Computed values

* reaction AlH2(EtCp)* → AlH(EtCp)* + H* on Al/Ru-terminated RuAl(110): harmonic transition-state theory on r2SCAN+rVV10//rev-vdW-DF2 (remark: the same calculation in rev-vdW-DF2 missed its lab check on barriers; an adsorbate's ring lies on the surface, and has nearly left its metal; the slab's lower magnetic state isn't used) log10 of the rate constant of the forward reaction in s⁻¹ at 200 °C 12.4, log10 of the rate constant of the forward reaction in s⁻¹ at 300 °C 12.6, log10 of the rate constant of the forward reaction in s⁻¹ at 400 °C 12.7
* reaction Pt(CH3)3(Cp)* + H* → Pt(CH3)3* + CpH* on Pt(111): harmonic transition-state theory on RPBE//rev-vdW-DF2 (remark: only an estimate, as no saddle converged) log10 of the forward rate coefficient in s⁻¹ per surface site at 200 °C, for unit coverages of the reactants 5.6, log10 of the forward rate coefficient in s⁻¹ per surface site at 300 °C, for unit coverages of the reactants 7.0, log10 of the forward rate coefficient in s⁻¹ per surface site at 400 °C, for unit coverages of the reactants 8.1, log10 k$_{b}$ (s⁻¹ per site, unit coverages) at 300 °C -6.2
* reaction Cu(hfac)(cod)* → Cu(cyclo[CCH2CH2CHCHCH2CH2CH])(hfac)* + H* on Al-terminated θ-CuAl2(001) precovered with 1.6 hfac per nm², 1.83 nm² cell, cod: 1,5-cyclooctadiene, hfac: hexafluoroacetylacetonate: harmonic transition-state theory on RPBE//rev-vdW-DF2 (remark: the surface itself rearranges; the layer rearranges into a higher form than its reference, and a lower one may exist; an adsorbed state may be short-lived; it may split as it lands; the barrier may be far too high, as the path may not begin at the reactant's lowest pose; may be too fast, as any rise to the separated fragments isn't counted; the reactant is unbound in this method, so this means little) log10 of the rate constant of the forward reaction in s⁻¹ at 200 °C -9.7, log10 of the rate constant of the forward reaction in s⁻¹ at 300 °C -5.8, log10 of the rate constant of the forward reaction in s⁻¹ at 400 °C -3.1
* H$_{2}$ dissociation (H$_{2}$* → 2 H*) on Ru(0001) with 9.8 preadsorbed NH per nm², supercell area of 1.02 nm²: harmonic transition-state theory on r2SCAN+rVV10//rev-vdW-DF2 (remark: the same calculation in rev-vdW-DF2 missed its lab check on clean surfaces' barriers; the layer rearranges into a higher form than its reference, and a lower one may exist; getting through the layer probably has a higher barrier) log10 of the rate constant of the forward reaction in s⁻¹ at 200 °C 12.4, log10 of the rate constant of the forward reaction in s⁻¹ at 300 °C 12.1, log10 of the rate constant of the forward reaction in s⁻¹ at 400 °C 12.0, log10 k$_{b}$ (s⁻¹ per site, unit coverages) at 300 °C 9.9, log10 of the reactive sticking probability at 300 °C, assuming no blocking by the layer -0.4